reaction Al(acac)(CH3)2* → Al(acac)(CH3)* + CH3* on Al/Ru-terminated RuAl(110), acac: acetylacetonate by harmonic transition-state theory on optB88-vdW//rev-vdW-DF2 (remark: the same calculation in rev-vdW-DF2 missed its lab check on barriers) => log10 k_fwd (s⁻¹) at 200 °C 12.1, log10 k_fwd (s⁻¹) at 300 °C 12.2, log10 k_fwd (s⁻¹) at 400 °C 12.2, log10(k_rev/s⁻¹) at 300 °C, per site at unit coverages 11.8, log10 of the reactive uptake coefficient per gas-surface collision at T = 300 °C 0.0
the reaction CH3CH2I* → CH3CHI* + H* on Ru(0001) precovered with 4.9 I per nm², 1.02 nm² cell by harmonic transition-state theory on r2SCAN+rVV10//rev-vdW-DF2 (remark: the same calculation in rev-vdW-DF2 missed its lab check on clean surfaces' barriers) => log10 k_fwd (s⁻¹) at 200 °C 3.1, log10 k_fwd (s⁻¹) at 300 °C 4.7, log10 k_fwd (s⁻¹) at 400 °C 5.9, log10(k_rev/s⁻¹) at 300 °C, per site at unit coverages 7.3
the reaction Si3H8* → SiH3SiH2SiH2* + H* on Si-terminated Mo3Si(110) precovered with 3.7 N(CH3)2 per nm², 1.35 nm² cell by harmonic transition-state theory on RPBE//rev-vdW-DF2 (remark: the layer rearranges into a higher form than its reference, and a lower one may exist; an adsorbate has partly split; the search may have missed a lower arrangement of the layer) => log10 k_fwd (s⁻¹) at 200 °C 9.6, log10 k_fwd (s⁻¹) at 300 °C 10.1, log10 k_fwd (s⁻¹) at 400 °C 10.5
CHNH₂(a) → CNH₂(a) + H(a) on the Si-terminated (110) face of Mo₅Si₃ by harmonic transition-state theory on optB88-vdW//rev-vdW-DF2 (remark: the same calculation in rev-vdW-DF2 missed its lab check on barriers) => log10 k_fwd (s⁻¹) at 200 °C 8.7, log10 k_fwd (s⁻¹) at 300 °C 9.7, log10 k_fwd (s⁻¹) at 400 °C 10.4, log10(k_rev/s⁻¹) at 300 °C, per site at unit coverages 3.7
reaction SiH₂I₂* → SiH₂I* + I* on Si-terminated NbSi₂(101̄2) precovered with 7.8 CH₃ per nm², supercell area of 1.53 nm² by harmonic transition-state theory on optB88-vdW//rev-vdW-DF2 (remark: the same calculation in rev-vdW-DF2 missed its lab check on clean surfaces' barriers; the surface itself rearranges; an adsorbed state may be short-lived; it may split as it lands; the saddle has no imaginary mode on a rigid slab; the layer rearranges into a higher form than its reference, and a lower one may exist; may include a further rebuilding of the surface; an earlier saddle may be higher) => log10 k_fwd (s⁻¹) at 200 °C 1.7, log10 k_fwd (s⁻¹) at 300 °C 3.5, log10 k_fwd (s⁻¹) at 400 °C 4.7
CH₃I(a) → CH₃(a) + I(a) on the Al-terminated (100) face of NiAl by harmonic transition-state theory on r2SCAN+rVV10//rev-vdW-DF2 (remark: the same calculation in rev-vdW-DF2 missed its lab check on barriers) => log10 k_fwd (s⁻¹) at 200 °C 9.8, log10 k_fwd (s⁻¹) at 300 °C 10.3, log10 k_fwd (s⁻¹) at 400 °C 10.6, log10(k_rev/s⁻¹) at 300 °C, per site at unit coverages -12.8, log10 of the reactive uptake coefficient per gas-surface collision at T = 300 °C 0.0
reaction ZrCp2Cl2* + AlH2* → ZrCp2Cl* + AlH2Cl* on Al-terminated D023-ZrAl3(110) by harmonic transition-state theory on optB88-vdW//rev-vdW-DF2 (remark: the same calculation in rev-vdW-DF2 missed its lab check on barriers; the path may rise further; only an estimate, as no saddle converged) => log₁₀(k_1/s⁻¹), forward step, per site with θ = 1 for each adsorbed reactant, T = 200 °C 10.3, log₁₀(k_1/s⁻¹), forward step, per site with θ = 1 for each adsorbed reactant, T = 300 °C 10.7, log₁₀(k_1/s⁻¹), forward step, per site with θ = 1 for each adsorbed reactant, T = 400 °C 10.9, log10(k_rev/s⁻¹) at 300 °C, per site at unit coverages 5.3
the reaction CH2* → CH* + H* on Si/Ti-terminated Ti5Si3(0001) by harmonic transition-state theory on optB88-vdW//rev-vdW-DF2 (remark: the same calculation in rev-vdW-DF2 missed its lab check on barriers; the program warned about an electronic state) => log10 k_fwd (s⁻¹) at 200 °C 7.8, log10 k_fwd (s⁻¹) at 300 °C 8.7, log10 k_fwd (s⁻¹) at 400 °C 9.3, log10(k_rev/s⁻¹) at 300 °C, per site at unit coverages -0.6